Calculated properties

Pt₁₃Ag₁₃B [R3] / r2SCAN / formation energy -0.07 eV per atom
Li₅Zn₂N₃ [R3̄m] / r2SCAN / formation energy -0.43 eV per atom
CsTlBaPt₂Ir₄B₇N₇Te₁₂ [P3] / r2SCAN+rVV10 / formation energy -0.84 eV per atom
Ru9Al7 [Pm-3m] / PBEsol / formation energy -0.51 eV per atom